According to r2SCAN shifted to the HSE06 gap + spin-orbit coupling, Rb<sub>2</sub>Sn<sub>2</sub>SbP (#156) has a long-wavelength refractive index of 3.15, a clamped-ion dielectric permittivity ε(∞) of 9.92, a real refractive index (589 nm) of 3.80, a double refraction at long wavelengths of 0.371, a birefringence value (Δn) at λ = 589 nm of 1.221 and a photon energy at which the direct absorption coefficient reaches 1 μm⁻¹ of 0.66 eV.
At the r2SCAN shifted to the HSE06 gap level, stannite-type Cu<sub>2</sub>HgGeS<sub>4</sub> shows a long-wavelength refractive index of 2.93, a clamped-ion dielectric permittivity ε(∞) of 8.58, a real refractive index (589 nm) of 3.15, a double refraction at long wavelengths of 0.076, a birefringence value (Δn) at λ = 589 nm of 0.051 and a photon energy at which the direct absorption coefficient reaches 1 μm⁻¹ of 1.11 eV.
At the r2SCAN shifted to the HSE06 gap level, LaPmO<sub>2</sub>Cl<sub>2</sub> (#99) shows a long-wavelength refractive index of 1.97, a clamped-ion dielectric permittivity ε(∞) of 3.87, a real refractive index (589 nm) of 2.00, a double refraction at long wavelengths of 0.034, a birefringence value (Δn) at λ = 589 nm of 0.036 and an Abbe number (ν<sub>d</sub>) of 45.
According to r2SCAN shifted to the HSE06 gap, Ho<sub>2</sub>CuGe<sub>4</sub>O<sub>12</sub> (#2) has a long-wavelength refractive index of 1.74, a clamped-ion dielectric permittivity ε(∞) of 3.02, a real refractive index (589 nm) of 1.76, a double refraction at long wavelengths of 0.065, a birefringence value (Δn) at λ = 589 nm of 0.070 and an Abbe number (ν<sub>d</sub>) of 57.
According to r2SCAN+rVV10 shifted to the HSE06 gap, Na<sub>3</sub>Sr<sub>3</sub>Sb<sub>2</sub>As (#189) has a long-wavelength refractive index of 2.83, a clamped-ion dielectric permittivity ε(∞) of 7.99, a real refractive index (589 nm) of 3.61, a double refraction at long wavelengths of 0.003, a birefringence value (Δn) at λ = 589 nm of 0.044 and a photon energy at which the direct absorption coefficient reaches 1 μm⁻¹ of 1.70 eV.
According to r2SCAN shifted to the HSE06 gap, K<sub>2</sub>CdGe<sub>2</sub>O<sub>6</sub> (#20) has a long-wavelength refractive index of 1.67, a clamped-ion dielectric permittivity ε(∞) of 2.77, a real refractive index (589 nm) of 1.69, a double refraction at long wavelengths of 0.011, a birefringence value (Δn) at λ = 589 nm of 0.011 and an Abbe number (ν<sub>d</sub>) of 36.
At the r2SCAN+rVV10 shifted to the HSE06 gap level, RbHg<sub>2</sub>VBr<sub>8</sub> (#2) shows a long-wavelength refractive index of 1.97, a clamped-ion dielectric permittivity ε(∞) of 3.90, a real refractive index (589 nm) of 2.05, a double refraction at long wavelengths of 0.175, a birefringence value (Δn) at λ = 589 nm of 0.204 and a photon energy at which the direct absorption coefficient reaches 1 μm⁻¹ of 2.57 eV.
According to r2SCAN shifted to the HSE06 gap, Na3Ag(CO3)2 (C2/m) has a long-wavelength refractive index of 1.62, a clamped-ion dielectric permittivity ε(∞) of 2.63, a real refractive index (589 nm) of 1.64, a double refraction at long wavelengths of 0.167, a birefringence value (Δn) at λ = 589 nm of 0.179 and an Abbe number (ν<sub>d</sub>) of 51.